Measurements on unstrained InSe (phase not stated) find a density of 5.55 g/cm³. Within r2SCAN, rock-salt InSe (Fm-3m) (+1% uniaxial strain along [001]) is found to have a density of 6.377 g cm⁻³, an avg. NN distance rNN of 2.919 Å, a d_min(In–first shell) of 2.919 Å, a longest In–neighbour distance in the first coordination sphere of 2.961 Å and a mean lateral strain ε_lat of -0.419 %. ordered WTiTe2.5Se1.5 (Pm) was studied in rVV10, where its density equals 7.222 g cm⁻³, its avg. NN distance rNN equals 2.662 Å, its a-axis length equals 6.226 Å, its unit-cell edge length b equals 3.590 Å, its lattice constant c equals 13.86 Å and its ∠(a, c) of the conventional cell equals 96.48 deg. Within r2SCAN+D3(BJ), C1 Nb1 Ta1 Te2 (C2/m) is found to have a density of 9.001 g cm⁻³, an avg. NN distance rNN of 2.475 Å, an a-axis length of 19.91 Å, a unit-cell edge length b of 3.410 Å, a lattice constant c of 5.911 Å and a ∠(a, c) of the conventional cell of 95.66 deg. Within r2SCAN, Au3 Mn2 Nb3 Ti3 Zr1 (Cmm2) is found to have a density of 9.746 g cm⁻³, an avg. NN distance rNN of 2.745 Å, an a-axis length of 4.661 Å, a unit-cell edge length b of 14.09 Å, a lattice constant c of 6.302 Å and an average distance between Mn and its 14 nearest neighbours of 3.003 Å. Bi2 F8 Mg1 (C2/m) was studied in r2SCAN+D3(BJ), where its density equals 6.365 g cm⁻³, its avg. NN distance rNN equals 2.057 Å, its a-axis length equals 9.716 Å, its unit-cell edge length b equals 7.229 Å, its lattice constant c equals 4.694 Å and its ∠(a, c) of the conventional cell equals 109.9 deg. Within r2SCAN, Al1 As1 In3 N3 (Cm) is found to have a density of 6.076 g cm⁻³, an avg. NN distance rNN of 2.113 Å, an a-axis length of 11.88 Å, a unit-cell edge length b of 3.560 Å, a lattice constant c of 6.397 Å and a ∠(a, c) of the conventional cell of 99.26 deg. Cs1 Fr1 I6 K1 La1 (F-43m) was studied in r2SCAN, where its density equals 3.949 g cm⁻³, its avg. NN distance rNN equals 3.452 Å, its a-axis length equals 12.96 Å, its average distance between Fr and its 12 nearest neighbours equals 4.585 Å and its average distance between Cs and its 12 nearest neighbours equals 4.585 Å. Within r2SCAN, In3 Ru2 Sc3 (P-62m) is found to have a density of 7.182 g cm⁻³, an avg. NN distance rNN of 2.817 Å, an a-axis length of 7.454 Å, a lattice constant c of 3.274 Å and an average Sc-site bond length (12 nearest neighbors) of 3.030 Å. Au3 Fe1 (Pmmn) was studied in PBEsol, where its density equals 16.91 g cm⁻³, its avg. NN distance rNN equals 2.755 Å, its a-axis length equals 4.644 Å, its unit-cell edge length b equals 5.688 Å, its lattice constant c equals 4.809 Å and its average Fe-site bond length (12 nearest neighbors) equals 2.816 Å. Within HSE06, ordered Al0.5Ga1.5Te3 (P1) is found to have a density of 5.131 g cm⁻³, an avg. NN distance rNN of 2.597 Å, an a-axis length of 7.339 Å, a unit-cell edge length b of 7.375 Å, a lattice constant c of 8.014 Å and an average distance from the Te site to its first coordination shell of 2.645 Å. In experiments on unstrained GaAs (zincblende, F-43m), the density is 5.317 g/cm³ (300 K). zinc-blende GaAs (F-43m) (+1% biaxial strain in the (110) plane) was studied in r2SCAN, where its density equals 5.199 g cm⁻³, its avg. NN distance rNN equals 2.460 Å, its d_min(Ga–first shell) equals 2.460 Å, its longest Ga–neighbour distance in the first coordination sphere equals 2.473 Å and its (110) out-of-plane strain equals -0.486 %. InGa2P3 (Cc) was studied in r2SCAN, where its density equals 4.379 g cm⁻³, its avg. NN distance rNN equals 2.388 Å, its a-axis length equals 6.854 Å, its unit-cell edge length b equals 11.90 Å, its lattice constant c equals 6.842 Å and its ∠(a, c) of the conventional cell equals 109.3 deg.